Ag2S (Cmcm), (010) surface, 3.5 Å film
functional: DFT (PBEsol)
conduction band minimum below the vacuum level: 3.7 eV
measured: Ag2S (P21/c): electron affinity = 3.66 eV

chalcopyrite SnBeAs2, (110) face, 4.0 Å thick film
functional: RPBE
conduction band minimum below the vacuum level: 4.0 eV